Simulation summary

We ran DFT (LDA) on a sheet of USb2O6 in C2/m (2 layers) (remark: doubtful) and found that its electron effective mass m* is 4.32 m_0.
We ran DFT (r2SCAN) on ordered Zn₀.₇₅Cd₀.₂₅O₂ in R3̄, rhombohedral and found that its electron effective mass m* is 1.36 m_0.
When Bi₄S₃O₃ in Cc, monoclinic is calculated with DFT (PBEsol), the electron effective mass m* is 1.14 m_0.
When Sn₂SiN₄ in Imma, orthorhombic is calculated with DFT (r2SCAN), the electron effective mass m* is 0.18 m_0.
We ran DFT (LDA) on RbCl₂F in Cm, monoclinic and found that its electron effective mass m* is 1.05 m_0.
When a sheet of MoTe2 in P-6m2 (3 layers) is calculated with hybrid DFT (HSE06) (remark: doubtful), the electron effective mass m* is 0.52 m_0.
When Sn₂GeSSe₅ in Cm, monoclinic is calculated with r²SCAN+rVV10 (remark: doubtful), the electron effective mass m* is 0.35 m_0.
When an isolated sheet of SnPbTe₂ in Amm2, orthorhombic (layer count 1) is calculated with r²SCAN+rVV10, the electron effective mass m* is 0.11 m_0.
When CaSr₅O₆ in C2/m, monoclinic is calculated with DFT (r2SCAN) (remark: doubtful), the electron effective mass m* is 0.52 m_0.
We ran HISS+SOC on PbCs₂F₆ in P3̄m1, trigonal and found that its electron effective mass m* is 0.97 m_0.
We ran WC on GaB₃N₃P in P3m1, trigonal and found that its electron effective mass m* is 0.48 m_0.
We ran DFT (PBEsol) on TaIrGe in F-43m and found that its electron effective mass m* is 0.26 m_0.
When BaEu3H4Cl4 in I4mm is calculated with DFT (r2SCAN), the electron effective mass m* is 0.60 m_0.
When CsTe in Pbam, orthorhombic is calculated with DFT (PBEsol), the electron effective mass m* is 0.94 m_0.
When CdCs₂GeO₄ in I4̄, tetragonal is calculated with DFT (r2SCAN), the electron effective mass m* is 0.38 m_0.
We ran r²SCAN+rVV10 on a sheet of Pb5S2I6 in C2/m (1 layer) and found that its electron effective mass m* is 0.41 m_0.